At the HSE06 level, Cr replacing B in BN in F-43m, #216 (charge -1, spin 2, about Cs symmetry, nucleus: B with 4 N at 1.51 to 1.59 Å, 2.58 Å from the atom with the most spin, mean of 4 alike) shows a quadrupole coupling eQVzz/h of ¹¹B of -0.56 MHz, a field-gradient asymmetry η of 0.69, a net spin on the atom (in its Voronoi cell) of 0.020 electrons, a net s spin on the atom (in its PAW sphere) of 0.002 electrons and a net p spin on the atom (in its PAW sphere) of 0.005 electrons.